DFT results

A (11-20)-oriented surface of gamma-molybdenum monocarbide (space group P-6m2) (10.2 Å thick layer) was studied in r²SCAN (remark: doubtful: it includes the strain energy of another functional's geometry), where its surface energy equals 3.54 J/m2. Within GGA-PBEsol, Lu3ScOs8 (space group P3m1) is found to have a formation energy of -0.35 eV/atom.